Calculated properties

Formula, Space group, Functional, Result, experiment
La4Al3Cd, C2/m, GGA-PBEsol, formation energy -0.38 eV/atom, -
Ti5CuNi2, No. 44, HSE06, volume 14.3 Å³/atom, -
AlPt3Mg4, No. 123, AM05, calculated band gap 0.00 eV, -
hexagonal Lu2O3, -, vdW-DF-C09, calculated smallest direct gap 3.827 eV, "Lu2O3 (cubic, Ia-3): band gap 5.8 eV"